LAK on r2SCAN geometries run on amorphous oxide with a metal composition of In:Ga:Zn = 2:1:1, O atom (bonded to 2 In, 1 Ga and 1 Zn; 3.66 Å from the defect) at an O vacancy holding two H (charge +2; as one H on metal and a hydroxyl; the missing O was bonded to 3 In and 1 Zn; nearest metals Zn at 1.8 Å, In at 2.1 Å, In at 2.4 Å, In at 2.4 Å and Ga at 3.8 Å) (remark: such values missed their lab check; a learned potential made the glass) finished: C_Q(¹⁷O) = 1.07 MHz
transition-state theory with Eckart tunneling on ωB97M-V//ωB97X-D3(BJ) run on gas-phase silyl group transfer between TaF₅ and SiH₂Cl₂ producing Ta(SiHCl₂)F₄ and HF (remark: not checked against measurements) finished: log₁₀ reaction probability per collision (100 °C, high-pressure limit) = -29.9, log₁₀ reaction probability per collision (200 °C, high-pressure limit) = -24.7, log₁₀ reaction probability per collision (300 °C, high-pressure limit) = -21.2, log₁₀ reaction probability per collision (400 °C, high-pressure limit) = -18.8
transition-state theory on HSE06-D3(BJ)//r2SCAN+rVV10 run on amorphous SiO₂ film surface with an areal OH density of 4.1/nm², reaction O-H* + Ru(PhEt)(Et-chd) → O-Ru(PhEt)(Et-chd·H)* (Ru(PhEt)(Et-chd) = (1-ethyl-1,4-cyclohexadiene)(ethylbenzene)ruthenium) at a full inhibitor layer of trimethoxy(propyl)silane (bound by Si(nPr)(OMe)3 + H* → SiC5H13O2* + CH4O; 2.8 per nm²), less one molecule per cell,, 1.45 nm² cell, gas at 10 Pa (remark: not checked against measurements; from a constrained structure, not a true saddle; one patch of a glass that a learned potential made; the slab has a lower form; with estimated vibrations) finished: Arrhenius parameter Ea for the rate constant from the adsorbed state at 250 °C = 2.49 eV, log10[k(250 °C)/s⁻¹] for the adsorbed precursor state reacting = -11.0, decadic logarithm of the reverse reaction rate constant, k in s⁻¹, at 250 °C = 2.4, log10 of the site-normalised forward rate (s⁻¹) at 250 °C, reverse step neglected = -17.2
r2SCAN run on amorphous InGaZnO₄ quenched at 3 K/ps, Ga atom (bonded to 5 O; 3.85 Å from the defect) at an O vacancy holding one H (charge -1; as H on metal; the missing O was bonded to 3 In; nearest metals In at 1.6 Å, In at 2.1 Å, In at 2.2 Å, Ga at 2.9 Å and Ga at 3.5 Å) (remark: not checked against measurements; a learned potential made the glass; metals trap two of the electrons, and in HSE06 such forms are almost never as stable as charge +1; without the cell's charged background, about 0.2 eV higher per unit of positive charge; with the core hole its sign may differ) finished: initial-state ΔBE(Ga 1s) vs. the Ga mean in the defect-free film = 0.12 eV, Ga 1s BE shift (initial state only, same atom, defective minus pristine) = 0.07 eV
DD-RSH-CAM run on hafnium zirconate in P-1, silicon incorporated on the oxygen sublattice (Si_O), an ordered alloy, on the 2i site with 1 Hf + 2 Zr + 1 O neighbours at a mean 2.20 Å (remark: an unsure finite-size correction) finished: transition level (+6/+4) above Ev = 3.42 eV, transition level (+6/+4) below Ec = 3.10 eV
transition-state theory on r2SCAN+rVV10 (no better than guessing on published processes) run on bare W(110) versus amorphous Si₃N₄ with 4.3 NH₂ and 4.3 NH per nm², initial uptake of dicarbonyl(methylcyclopentadienyl)(nitrosyl)molybdenum after the inhibitor bis(dimethylamino)dimethylsilane (100 Pa; a layer with a one-molecule gap in each cell wherever it stays), precursor at 10 Pa (remark: this method missed its lab check on sticking probabilities; first steps on ideal surfaces, not a film's selectivity; one patch of a glass that a learned potential made; the slab has a lower form; this approach missed its lab check on selectivity; uptake on W(110) may be too high) finished: log10 uptake rate on W(110) minus log10 uptake rate on Si₃N₄ at 150 °C = 11.4, log10 uptake rate on W(110) minus log10 uptake rate on Si₃N₄ at 250 °C = 10.3, log10 uptake rate on W(110) minus log10 uptake rate on Si₃N₄ at 350 °C = 9.5
r2SCAN run on hcp Ru(0001) / Ca-terminated CrB-type CaSi(010) junction, listed from the bottom up, matched at 6:2 surface cells, strained by up to 2%, close-packed rows parallel (remark: an idealized interface; a lower structure may exist) finished: interplanar distance across the Ru/CaSi interface (Ru lower, CaSi upper) = 0.33 Å, minimum Ru–Si distance across the lower Ru/upper CaSi interface = 2.35 Å, minimum Ru–Ca distance across the lower Ru/upper CaSi interface = 2.67 Å
harmonic transition-state theory on r2SCAN+rVV10//rev-vdW-DF2 run on breakdown of CHNH already adsorbed on molybdenum (110) into CH* and NH* (remark: the same calculation in rev-vdW-DF2 missed its lab check on barriers) finished: log10 of the forward rate coefficient in s⁻¹ at 200 °C = 5.8, log10 of the forward rate coefficient in s⁻¹ at 300 °C = 7.1, log10 of the forward rate coefficient in s⁻¹ at 400 °C = 8.0, lg(k_rev/s⁻¹) at 300 °C, site-normalised, unit coverages = -4.4
transition-state theory on r2SCAN+rVV10 run on clean Si(001)-2×1 at an in-plane strain of +3.0%, reaction SiH2Cl2(g) → SiHCl2* + H* (dissociative adsorption) at the two atoms of one dimer (bare Si and bare Si), 2.51 nm² cell (remark: this method missed its lab check on barriers) finished: log10 k_ads→TS (k in s⁻¹) at 800 °C = 10.9, log10 k_ads→TS (k in s⁻¹) at 1000 °C = 11.0
r2SCAN+rVV10 run on amorphous SiOCN (hydrogen content 11 at.%, cell composition Si₄₀O₄₀N₁₈C₁₀H₁₄), one Xe atom (remark: not checked against measurements; the glass is a bond-switching model) finished: median permeation activation energy EP (5 cells, maximum along the most favorable pathway through the glass, measured from the free gas) = 2.40 eV, median ZPE-corrected permeation barrier over 5 cells, from the free gas to the highest point of the easiest path through the amorphous network = 2.42 eV, migration barrier from the lowest-energy site to the highest saddle point on the most favorable path through the glass, median across 5 simulation cells = 2.76 eV, diffusion barrier including zero-point energy, from the lowest-energy site to the top of the easiest path through the glass (median over 5 cells) = 2.77 eV
ωB97M(2)//PBE0-D3(BJ) run on the gas-phase reaction Cu(hfac)(vtms) + H2 → CuH(vtms) + Hhfac, hfac: hexafluoroacetylacetonato, vtms: vinyltrimethylsilane (remark: not checked against measurements) finished: molar enthalpy of reaction, Δ_rH_m, at 298 K = 176.5 kJ/mol
PBE0-D3(BJ)//ωB97X-D3(BJ) run on gas-phase dissociative ionization e⁻ + TiCl3(OEt) → TiCl2(OEt)⁺ + Cl + 2 e⁻ (remark: not checked against measurements) finished: thermochemical threshold at 0 K = 12.00 eV